Calculated properties

We ran r2SCAN meta-GGA on NiAl5 (P4/mmm) and found that its length of lattice vector a is 2.795 Å, its length of lattice vector c is 11.17 Å, its volumetric mass density is 3.684 g/cm3, its average nearest-neighbour interatomic distance is 2.643 Å and its minimum interatomic distance is 2.490 Å.